First-principles data

With r²SCAN, we obtain for O on As's site at the As core of the 30° Shockley partial in GaAs (F-43m) (Burgers vector 1/6⟨112⟩, line along ⟨110⟩, glide plane (111), core structure: glide set, with its core atoms paired along the line, one defect per 16.0 Å of line) a shortest bond length of O at the dislocation core in the -1 charge state of 1.96 Å, a Löwdin charge on O at the dislocation core in charge state -1 of -0.68 e, a distance from the dislocation core center to the most stable site, q = -1 of 1.1 Å and an excess Voronoi volume, in the undecorated dislocation core, of the lowest-energy site for defect charge -1 of 4.6 %. Calculations on Mo incorporated on the B sublattice (MoB) in cubic boron monoarsenide (F4̄3m) (q = +1, spin state 2S = 2) with HSE06 (remark: from a small supercell, whose images affect the defect strongly) yield a diagonal element of the isotropic on-site force-constant matrix of Mo of 20.3 eV/Å². Calculations on the gas-phase dissociation AlMe(tBu) → Al(tBu) + CH3 with PBE0-D3(BJ)//ωB97X-D3(BJ) (remark: not checked against measurements) yield a D_0 of 1.99 eV. Calculations on the reaction O-H* + GaMe3 → O-GaMe2* + CH4 (first ligand exchange) on alpha-cristobalite SiO₂ (101) surface, single silanol coverage 4.9 /nm² (cell cross-section 1.63 nm² parallel to the surface) with ωB97M-V//r2SCAN+rVV10 (remark: r2SCAN+rVV10 missed its lab check on barriers) yield an E_a from the adsorbed state of 0.89 eV, a saddle-point energy relative to the separated reactants of 0.11 eV, a ΔE‡_rev (adsorbed products) of 1.73 eV and an energetic span of the reaction path, desorption included (largest rise from any state to a later one) of 0.89 eV. Calculations on the gas-phase reaction Ga(triaz)3 → Ga(triaz)2 + triaz (triaz: 1,3-diisopropyltriazenido) with r2SCAN-D4//PBE0-D3(BJ) (remark: not checked against measurements) yield a bond strength as the dissociation enthalpy at T = 298 K of 320.1 kJ/mol. Calculations on initially bare bixbyite In2O3(111), after adsorbing 3.4 HBr per nm² (1.78 nm² cell) with HSE06//r2SCAN+rVV10 yield a vacuum-level shift ΔE_vac from the unmodified surface, with the slab-interior potential as reference of 0.96 eV. Calculations on aqueous [AuCl(OH)]⁻ (linear, singlet) with B3LYP-D4/C-PCM with no outer waters yield a maximum harmonic frequency ω_max of 3786 cm-1. With HSE06-D3//r2SCAN+rVV10, we obtain for AlMe3 adsorbed on amorphous Al2O3 with 7.2 F per nm² (coverage 0.90 per nm², reacted: split into AlC2H6 (on F) and CH3 (on Al), 1 Al-C bond opened) (remark: not checked against measurements; one small patch, and a learned potential made the glass; counts from the monomer, though the vapour can be largely dimers; the surface is metastable, as it has a lower form; other products may be lower) a reactive adsorption energy relative to the gas-phase molecule (negative = exothermic) of -2.07 eV. Calculations on the reaction Cl* + H* → HCl(g) (recombinative desorption) at the two atoms of one dimer (Si-Cl and Ge-H) on clean Si(001)-(2×1) apart from the reaction site (cell cross-section 2.36 nm² parallel to the surface) with r2SCAN+rVV10 yield a zero-point vibrational contribution to the energy of reaction to the separated products of -0.07 eV. With GGA-PBEsol, we obtain for La3Ru8B6 (Fmmm) (r2SCAN structure, axes a < b < c) a ballistic-limit conductance per cross-sectional area, current crossing the (001) plane of 0.383 ×10¹⁵ S/m², a ballistic-limit conductance per cross-sectional area, current crossing the (100) plane of 0.596 ×10¹⁵ S/m², a ballistic-limit conductance per cross-sectional area, current crossing the (010) plane of 0.398 ×10¹⁵ S/m², a ballistic-limit conductance per cross-sectional area, current crossing the (110) plane of 0.568 ×10¹⁵ S/m², a ballistic-limit conductance per cross-sectional area, current crossing the (101) plane of 0.587 ×10¹⁵ S/m² and a ballistic-limit conductance per cross-sectional area, current crossing the (011) plane of 0.425 ×10¹⁵ S/m². Calculations on the perfect 1/3⟨11-20⟩ basal screw dislocation in hexagonal indium(III) nitride (InN) (P6₃mc) (Burgers vector 1/3⟨11-20⟩, line along ⟨11-20⟩, core structure: glide set, reconstructed with a double period, dipole array with cores 17 Å apart) with r²SCAN (remark: not checked against measurements) yield a d_min(In-N) at the core of 2.11 Å, a maximum In–N bond length at the dislocation core of 2.41 Å, a N–N bond distance in the core of 1.49 Å and an In–In bond distance in the core of 2.99 Å. With r2SCAN+rVV10//rev-vdW-DF2, we obtain for the reaction SiCl* + H* → HCl* + Si* on Ru/Si-terminated CsCl-type RuSi(110) (remark: not checked against measurements) a reaction energy for separately adsorbed reactants and products of 1.61 eV. Calculations on Y-doped wurtzite GaN with Y on 4.17% of cation sites (fully relaxed, one Ga₄₆Y₂N₄₈ SQS, lowest unconstrained polarization switching pathway found for 48 f.u.) with HSE06 on r2SCAN+rVV10 geometries (remark: not checked against measurements) yield an energy barrier for polarization reversal of 102.0 meV per formula unit. With HSE06 ΔSCF on r2SCAN geometries, we obtain for a pair made of N incorporated on the O sublattice and C incorporated on the O sublattice (NO–CO) in monoclinic hafnium dioxide (charge +3, on the O site with 3 Hf at 2.04 to 2.14 Å, atom: N with 1 C at 1.18 Å and 3 Hf at 2.33 to 2.77 Å, part of the defect) (remark: such values missed their lab check) a ΔE_B(N 1s) relative to N_O (q = -1) of 5.13 eV. With transition-state theory on r2SCAN+rVV10, we obtain for the reaction EtOH → OEt* + H* (by O-H scission; EtOH = ethanol) on clean C54-TiSi₂(001) (1.57 nm² slab cell, gas phase at 10 Pa) (remark: this method missed its lab check on sticking probabilities; other bonds change too; the slab has a lower form) a log10 of the rate constant of the reverse reaction in s⁻¹ at 250 °C of 1.4. With r2SCAN with semicore states, we obtain for an O atom (bonded to 1 In, 1 Ga and 1 Zn at 1.81 to 2.16 Å) in amorphous multicomponent oxide with In, Ga and Zn cations in a mole ratio of 1:1:2 (no defects, quench #1) (remark: such values missed their lab check; a learned potential made the glass) a ¹⁷O C_Q of 4.71 MHz.